Simulation summary

formula & space group & functional & J$_{s}$ [T] \\
\hline
UCe$_{3}$Na$_{3}$S$_{8}$ & R$\bar{3}$m, no. 166 & r2SCAN+rVV10 & 0.15 \\